Computed values

DFT-PBEsol run on Sb_3 on clean rutile TiO₂(110), lowest-energy isomer identified, without surface reaction (remark: the same calculation in r2SCAN+rVV10 missed its lab check; depends on the slab's thickness) finished: energy per atom to break the cluster up completely into isolated adatoms on the surface = 1.02 eV, detachment energy of one atom to an isolated adatom = 1.96 eV, cluster binding energy per atom with respect to atoms in vacuum (> 0 if bound) = 2.62 eV
RPBE//r2SCAN+rVV10 run on α-cristobalite SiO2(101) with 4.9 single silanols per nm², reaction O-H* + Fe(acac)3 → O-Fe(acac)2* + Hacac (first ligand exchange), 1.63 nm² cell (remark: not checked against measurements) finished: ΔE_ads before reaction (negative if bound) = 0.19 eV, net reaction energy including product desorption, from separated reactants to separated products = 0.05 eV, reaction energy for the lowest-energy site found, between separated reactants and separated products = 0.29 eV, reaction energy excluding product desorption (separated reactants to adsorbed products) = 0.74 eV, energy needed to release the adsorbed product into the gas phase = -0.69 eV
PBE0-D3(BJ)/SMD//B3LYP-D4 run on the aqueous cleavage of the Si-Si bond of SiH2(NH2)-SiH3 (a cluster model of silicon-rich nitride) by water, 3 further explicit waters, in pure water, associative path (remark: this method missed its lab check) finished: relative Gibbs energy of the pre-reactive complex (25 °C, separated reactants as zero) = 11.6 kJ mol⁻¹, ΔG‡(TS1) relative to separated reactants (Si–O formation + 4 H transfers, 25 °C) = 65.8 kJ mol⁻¹, Gibbs energy change from the separated reactants to the first intermediate (adduct) at 25 °C = -8.4 kJ mol⁻¹, Gibbs energy change from the separated reactants to transition state 2 (Si–Si bond scission) at 25 °C = 62.9 kJ mol⁻¹, ΔG of the second intermediate vs. separated reactants (bond broken, new group bound to the center, 25 °C) = 48.2 kJ mol⁻¹, Gibbs free energy of the product complex relative to the separated reactants at 25 °C = -87.9 kJ mol⁻¹
r2SCAN+rVV10//rev-vdW-DF2 run on reaction MoO2(acac)2(g) + 11/2 O2(g) → Mo(s) + 10 CO(g) + 7 H2O(g), acac: acetylacetonate (remark: this method missed its lab check, putting depositions too far uphill) finished: reaction energy (electronic) = -8.39 eV, free energy change of the reaction at 200 °C, 1 bar of each gas = -16.87 eV, free energy change of the reaction at 300 °C, 1 bar of each gas = -18.51 eV, free energy change of the reaction at 400 °C, 1 bar of each gas = -20.13 eV
r2SCAN+rVV10 run on clean GaN(10-10), surface Ga atom (bonded to 3 N, and to C of the adsorbate; 0.2 Å above the adsorbate-free surface's top heavy atom) beside reacted Pt(MeCp)Me3 (split into C8H13Pt (on Ga and N) and CH3 (on Ga)), coverage = 1.01/nm2 (remark: other products may be lower) finished: smallest bond length d(Ga–N) = 1.96 Å, largest bond length d(Ga–N) = 2.03 Å, Ga–C bond length to the adsorbate = 1.97 Å
rev-vdW-DF2 run on (CH₃)₃CNH₂ adsorbed on F-precovered Ru(0001) with 11.8 F atoms per nm², A = 1.02 nm² finished: shortest interfacial N–Ru bond, adsorbate N to surface Ru = 2.23 Å, d_max(C-C) within the adsorbate = 1.54 Å, adsorbate C–N bond length = 1.54 Å
DFT-HSE06 run on wurtzite ZnO (P63mc), Ag on Zn's site next to a vacancy of O, in its lowest form at each charge (remark: not checked against measurements) finished: shift of the defect formation energy on -1.5% hydrostatic volume change, q = +1, Fermi level pinned at the valence band maximum = 168 meV, shift of the defect formation energy on +1.5% hydrostatic volume change, q = +1, Fermi level pinned at the valence band maximum = -187 meV, change in defect formation energy at -2% biaxial strain in the (001) plane for charge state +1, with the Fermi level at the VBM = 203 meV, change in defect formation energy at +2% biaxial strain in the (001) plane for charge state +1, with the Fermi level at the VBM = -325 meV, change in defect formation energy at -1% strain under uniaxial stress along [100] for charge state +1, most favorable orientation, Fermi level at the VBM = 44 meV, change in defect formation energy at +1% strain under uniaxial stress along [100] for charge state +1, most favorable orientation, Fermi level at the VBM = -39 meV
DFT-PBEsol run on perovskite BaZrO₃ with 2 Y substituting for Ba and 1 Ba vacancy per 8 formula units, lowest-energy arrangement found, fully relaxed cell, space group Pmm2, pseudocubic a ≤ b ≤ c (remark: the same calculation in PBEsol on the r2SCAN+rVV10 structure missed its lab check) finished: optical dielectric constant along the a axis = 4.77, high-frequency relative permittivity ε∞ in the b direction = 4.88, clamped-ion dielectric constant in the c direction = 4.86
DFT-r2SCAN run on monoclinic zirconium(IV) oxide, Si(Zr)–Ge(Zr) complex, charge +1, C1 symmetry, local vibrational mode: the 3rd highest of 3 (remark: its lab check passed, but had no case like this; may lie within the host's longitudinal optical band) finished: harmonic vibrational frequency = 825 cm^-1, harmonic vibrational frequency with silicon-30 substituted for the defect's silicon-28 atom = 815 cm^-1
DFT-HSE06 run on zincblende gallium monoarsenide, Si(As)–Ga(As) complex, charge 0, spin 1/2, about C1 symmetry, nucleus: Ga with 1 Ga at 2.39 Å and 3 As at 2.43 to 2.49 Å, 2.39 Å from the atom with the most spin (remark: sensitive to the k-mesh) finished: Voronoi spin population of the atom = -0.002 electrons, spin-up minus spin-down s occupation in the atom's PAW sphere = -0.004 electrons, p-orbital spin population in the atom's PAW sphere = -0.006 electrons, d-orbital spin population in the atom's PAW sphere = 0.005 electrons
LAK on r2SCAN geometries run on amorphous Ga-Zn oxide (Ga:Zn = 1:5), Zn atom (bonded to 4 O; 3.23 Å from the defect) at interstitial H (charge -1; as H on metal; nearest metals Zn at 1.7 Å, Zn at 1.7 Å, Ga at 2.9 Å, Zn at 3.2 Å and Zn at 3.2 Å) (remark: such values missed their lab check; a learned potential made the glass; usually not the lowest form at this charge) finished: nuclear quadrupole coupling constant C_Q of ⁶⁷Zn = -17.5 MHz
DFT-r2SCAN run on bixbyite yttrium sesquioxide, N(O)–N(O) complex, charge +3, C1 symmetry, atom: the other of the defect's two N, with 1 N and 3 Y as neighbours finished: single-atom spring constant k_max along the stiffest direction with all other atoms clamped = 92.2 eV/Å², second-largest eigenvalue of the single-atom Hessian (all other atoms frozen) = 6.74 eV/Å², on-site IFC (softest axis, other atoms fixed) = 1.45 eV/Å²
TASK on r2SCAN+rVV10 geometries run on ferroelectric Pca2_1 Hf₀.₅Zr₀.₅O₂(001) film sandwiched between Ta-terminated TaN(111) electrodes under short-circuit conditions, single-domain ordered alloy with 8 cation layers, abrupt contacts to rock-salt TaN strained to the film's lattice, zero of polarization at cubic fluorite, polarized toward the top contact, where 1/2 H is added per outermost cation (remark: not checked against measurements; an electrode reconstructed) finished: out-of-plane electric field in the film (negative when opposite to the polarization) = -1.3 MV/cm
PBEsol on HSE06 geometries run on β-carborundum, Zn(Si) defect, 3C polytype, charge -1, spin 1/2, about C3v symmetry, nucleus: C with 3 Si at 1.82 to 1.84 Å and 1 Zn at 2.01 Å, 3.36 Å from the atom with the most spin, mean of 3 alike finished: ¹³C Fermi contact term a = 2.67 MHz, anisotropic ¹³C HFC A_aniso (A∥ = A_iso + 2A_aniso) = 5.04 MHz, Voronoi spin population of the atom = 0.048 electrons
PW6B95-D3(BJ)//ωB97X-D3(BJ) run on gas-phase silylation Pt(acac)2 + SiHCl₃ → Pt(SiCl₃)(acac) + Hacac, Hacac: acetylacetone (enol), acac: acetylacetonate (remark: not checked against measurements) finished: enthalpy change at 298 K from the separated reactants to the singlet activated complex of step 2 of 2 = 41.9 kJ mol⁻¹
ωB97M-V//ωB97X-D3(BJ) run on gas-phase dissociation ScCp2(SiH3)⁺ (rearranged) → ScCp(SiH3) + Cp⁺ (remark: not checked against measurements) finished: 0 K dissociation energy = 5.65 eV
HSE06//r2SCAN+rVV10 run on OH-terminated Si(111) face (OH:Si = 1:1 in the top layer) after 5.2 OH per nm² are replaced by Cl, cell area 1.15 nm² (remark: r2SCAN+rVV10 missed its lab check on level shifts) finished: shift of the vacuum level from the unmodified surface, relative to the potential deep in the slab = 1.09 eV
PBEsol on HSE06 geometries run on HfSiO4 (I41/amd), B on Si's site next to interstitial H, charge -1, spin 1/2, about C1 symmetry, nucleus: Si with 4 O at 1.65 to 1.69 Å, 2.49 Å from the atom with the most spin (remark: this charge is never the stable one) finished: Voronoi spin population of the atom = 0.137 electrons
TASK run on B substituting for Si near the interface of HfO₂/SiO₂ on Si₀.₇₅Ge₀.₂₅(001) pseudomorphically strained to Si, distance into Si₀.₇₅Ge₀.₂₅ from interface 1: 0.0 Å (upper (001) face of Si₀.₇₅Ge₀.₂₅, SiO₂ overlayer) (remark: one site in one model; one charge is only metastable; includes a wider rearrangement of the stack; the same calculation in HSE06 missed its lab check) finished: energy of the +1/0 transition level relative to the valence-band edge of Si₀.₇₅Ge₀.₂₅ = -1.36 eV
collision-limit rate theory on CCSD(T)//ωB97X-D3(BJ) run on the gas-phase ligand exchange CoCl2 + SiH3N(CH3)2 → Co(N(CH3)2)Cl + SiH3Cl (remark: not checked against measurements; no saddle was found, and the real rate may be far lower) finished: upper-bound log₁₀[k∞(100 °C)/(cm³ molec⁻¹ s⁻¹)] = -14.4, upper-bound log₁₀[k∞(200 °C)/(cm³ molec⁻¹ s⁻¹)] = -13.2, upper-bound log₁₀[k∞(300 °C)/(cm³ molec⁻¹ s⁻¹)] = -12.4, upper-bound log₁₀[k∞(400 °C)/(cm³ molec⁻¹ s⁻¹)] = -11.8
DFT-r2SCAN run on amorphous In-Ga oxide (In:Ga = 2:1), O atom (bonded to 3 In; 2.64 Å from the defect) at an O vacancy (charge +2; the missing O was bonded to 2 In and 1 Ga; nearest metals Ga at 2.0 Å, In at 2.0 Å, In at 2.5 Å, In at 3.4 Å and In at 3.4 Å) (remark: not checked against measurements; a learned potential made the glass; without the cell's charged background, about 0.2 eV higher per unit of positive charge; with the core hole its sign may differ) finished: initial-state O 1s core-level binding energy shift relative to the O average in the defect-free film = -0.59 eV, initial-state O 1s core-level shift (CLS) from the same atom's binding energy in the pristine structure = 0.03 eV
HISS run on near-interfacial Si-site C in the Al₂O₃/4H-SiC(0001) system, in 4H-SiC at 1.0 Å from interface 1, the Si-face (0001) side contacting Al₂O₃, (3C, 1O)-coordinated site (remark: one site in one model; a metastable level in HSE06; includes a wider rearrangement of the stack; the same calculation in HSE06 missed its lab check) finished: thermodynamic transition level ε(+2/+1) relative to the 4H-SiC valence band maximum = 0.44 eV, thermodynamic transition level ε(+1/0) relative to the 4H-SiC valence band maximum = 0.01 eV
rev-vdW-DF2 run on a-InGaZnO₄ surface at a coverage of 6.9 OH/nm², band of the torsion of OH bonded to Ga (mixed with the bend of OH bonded to In and Zr; 2 modes per cell) at the reacting site after the step O-ZrCl3* + H2O → O-ZrCl2(OH)* + HCl (earlier: ZrCl4 binds at O-H and loses Cl as HCl), simulation cell of 1.2 nm² (remark: not checked against measurements; one small patch, and a learned potential made the glass; other bonds also changed, which the equation doesn't show; the product may have lower forms) finished: IIR per cell (E ⊥ surface) = 53 km/mol
ωB97M-V/C-PCM//B3LYP-D4 run on the aqueous cleavage of the Ge-O bond of Ge(OGeH3)2(OH)-OGeH3 (a cluster model of GeO2) by HF, 3 further explicit waters, etchant at 1 mol/L, associative path (remark: this method missed its lab check) finished: free energy of the third transition state (Ge-O bond breaking) with respect to the isolated reactants at 25 °C = 23.5 kJ mol⁻¹, Gibbs free energy of the product complex relative to the separated reactants at 25 °C = 27.9 kJ mol⁻¹